Simulation summary

rev-vdW-DF2//r2SCAN+rVV10 run on pristine β-Ga2O3(010), ligand transfer O* + MoF6 → O-MoF5* + F*, which hands F to a top Ga atom (originally bonded to 3 O), lateral cell area of 1.37 nm² (remark: not checked against measurements; a surface atom is also pulled from its site; the surface is metastable, as it has a lower form) finished: adsorption energy before reaction (negative if bound) = -2.33 eV
r2SCAN-D4//ωB97X-D3(BJ) run on the gas-phase dissociation SnCl2(OtBu) → SnCl2 + OtBu (remark: not checked against measurements) finished: bond dissociation energy at 0 K = 1.45 eV